Compound	Symmetry	Case	Method	Remark	¹⁷O HFC principal value A_ii (lowest in magnitude) [MHz]	Principal component of A(¹⁷O) with the second-largest magnitude [MHz]	Oxygen-17 hyperfine interaction tensor eigenvalue farthest from zero [MHz]	Core correction A_1c to the ¹⁷O Fermi-contact hyperfine coupling [MHz]
sapphire (Al2O3)	-	zinc-on-aluminum substitution, charge 0, spin 1/2, about C1 symmetry, nucleus: O with 4 Al at 1.86 to 1.99 Å, 2.65 Å from the atom with the most spin	DFT-HSE06	-	2.21	2.24	-19.5	5.96
InGaZnO4	P2/m, no. 10	indium monovacancy next to a tungsten-on-indium substitution, Ga and Zn ordered in rows, charge +2, spin 1, on the In site with 6 O at a mean 2.19 Å and the In site with 6 O at a mean 2.19 Å, about C2 symmetry, nucleus: O with 2 Ga at 1.90 Å and 1 Zn at 1.99 Å, 2.85 Å from the atom with the most spin, mean of 2 alike	DFT-HSE06	-	0.48	0.52	-6.68	1.87
monoclinic HfO2	P2_1/c, no. 14	oxygen self-interstitial next to a silicon-on-hafnium substitution, charge +1, spin 1/2, about C1 symmetry, nucleus: O with 1 O at 1.32 Å and 2 Hf at 2.20 to 2.53 Å, 1.32 Å from the atom with the most spin	DFT-HSE06	-	30.4	35.1	-151	49.0
wurtzite ZnO	-	zinc monovacancy next to a fluorine-on-oxygen substitution, charge +1, spin 1, about Cs symmetry, nucleus: O with 4 Zn at 1.95 to 1.98 Å, 3.02 Å from the atom with the most spin, mean of 2 alike	DFT-HSE06	-	1.04	1.10	-7.79	2.46
HfZrO4	Pc	vacancy of Zr, polar orthorhombic phase, Hf and Zr in alternate (001) planes, charge -3, spin 1/2, about C1 symmetry, nucleus: O with 1 Hf at 2.12 Å, 1 Zr at 2.13 Å and 1 O at 2.20 Å, with the most spin	DFT-HSE06	this charge is never the stable one	76.8	78.4	-292	106
zircon-type HfSiO4	-	silicon monovacancy next to an oxygen monovacancy, charge -1, spin 1/2, about C1 symmetry, nucleus: O with 1 Si at 1.62 Å and 2 Hf at 2.25 to 2.27 Å, 2.22 Å from the atom with the most spin	DFT-HSE06	this charge is never the stable one	-64.8	-65.0	-106	10.1
alpha-quartz SiO2	-	oxygen monovacancy next to a germanium-on-silicon substitution, charge -1, spin 1/2, about C1 symmetry, nucleus: O with 2 Si at 1.60 to 1.65 Å, 3.67 Å from the atom with the most spin	DFT-HSE06	a lower, rearranged state exists	-31.9	-32.5	-43.5	2.10
rutile TiO2	P4_2/mnm, no. 136	copper-on-titanium substitution, charge -1, spin 1, about D2h symmetry, nucleus: O with 3 Ti at 1.95 to 1.99 Å, 4.51 Å from the atom with the most spin, mean of 2 alike	DFT-HSE06	-	-0.58	-0.64	-2.13	0.23
α-quartz GeO2	P3_121, no. 152	oxygen monovacancy next to an oxygen monovacancy, charge -1, spin 1/2, about C2 symmetry, nucleus: O with 2 Ge at 1.73 to 1.75 Å, 3.57 Å from the atom with the most spin, mean of 2 alike	DFT-HSE06	-	-5.88	-5.89	-6.79	-0.01
4H-SiC	P6_3mc, no. 186	oxygen interstitial next to an oxygen interstitial, 4H polytype, charge +1, spin 1/2, about Cs symmetry, nucleus: O with 1 C at 1.39 Å and 2 Si at 1.70 to 1.71 Å, part of the defect, 1.39 Å from the atom with the most spin	DFT-HSE06	this charge is never the stable one	-8.43	-9.22	-26.9	2.52